First-principles data

* alpha-gallium nitride, In–Mn defect pair (In_{Ga}–Mn_{Ga}), charge 0, spin 2, about Cs symmetry, nucleus: Ga with 4 N at 1.92 to 1.96 Å, 3.22 Å from the atom with the most spin, mean of 2 alike: DD-PBE0 on HSE06 geometries (remark: the isotropic part lacks core polarization) ⁶⁹Ga isotropic hyperfine coupling 15.4 MHz, dipolar hyperfine coupling T(⁶⁹Ga) (A∥ = A_iso + 2T) 1.04 MHz
* β-gallium oxide, Zn–Li defect pair (Zn_{Ga}–Liᵢ), charge +2, spin 1, on the Ga site with 4 O at a mean 1.84 Å, about Cs symmetry, nucleus: Ga with 6 O at 1.92 to 2.06 Å, 2.02 Å from the atom with the most spin, mean of 2 alike: PBEsol on HSE06 geometries (remark: the isotropic part lacks core polarization) ⁶⁹Ga isotropic hyperfine coupling -27.9 MHz, dipolar hyperfine coupling T(⁶⁹Ga) (A∥ = A_iso + 2T) 0.20 MHz